Computed values

| crystal | system | functional | remark | result |
|---|---|---|---|---|
| GaN(0001), with three Cl for every four top Ga atoms | recoil ejection of GaCl from the surface, kick along the outward normal to the group GaCl as a whole with ligands that it shared with its neighbours, which has 3 Ga-N, 1 Ga-Cl and 1 Cl-Ga bonds to the surface and whose Ga lies 2.12 Å below the highest atom, 1.05 nm² cell at 0 K, one trajectory after a recoil of 8.724 eV | r2SCAN molecular dynamics | may be off, as the trajectory didn't conserve energy well | change in potential energy ΔU at t = 14.48 fs 1.43 eV; change in potential energy ΔU at t = 30.21 fs 3.56 eV; change in potential energy ΔU at t = 49.86 fs 4.61 eV; change in potential energy ΔU at t = 75.12 fs 6.20 eV; change in potential energy ΔU at t = 106 fs 6.47 eV; change in potential energy ΔU at t = 148.1 fs 6.54 eV |
| amorphous HfO2 after 2.5 per nm² O-to-2 Br replacements on the bare surface | recoil ejection of Hf from the surface, kick along the outward normal to the Hf atom, which has 3 Hf-O and 4 Hf-Br bonds to the surface and lies 1.62 Å below the highest atom, 1.19 nm² cell at 0 K, one trajectory after a recoil of 12.24 eV | r2SCAN molecular dynamics | may be off, as the trajectory didn't conserve energy well; a learned potential made the glass | change in potential energy ΔU at t = 335.92 fs 8.86 eV; change in potential energy ΔU at t = 434.92 fs 9.66 eV; change in potential energy ΔU at t = 710.91 fs 8.07 eV; change in potential energy ΔU at t = 848.9 fs 8.82 eV |